{"compound": "CrSiTe₃", "space_group": "R3̄", "system": "neutral Cr interstitial (Crᵢ), 30-atom supercell", "method": "rev-vdW-DF2", "remark": "doubtful: the moment doesn't fit the electron count, so bands are partly filled on this k-mesh", "net μ_spin per cell [Bohr magnetons]": 21.83, "largest on-site spin moment [Bohr magnetons]": 3.546}